DFT results

At the r2SCAN meta-GGA level, orthorhombic Sr3Au6Zn3AlGa2 in F222, #22 shows a DOS within ~0.4 eV of E_F of 0.431 states/eV per atom and a mixing energy relative to SrAu2ZnGa and SrAu2ZnAl in the I-4m2 structure of -1.228 meV/atom.
According to DFT-LDA, orthorhombic SrMg2Rh(001) in Cmcm, #63 (16.0 Å thick) has a DOS within ~0.2 eV of E_F of 0.495 states/eV per atom.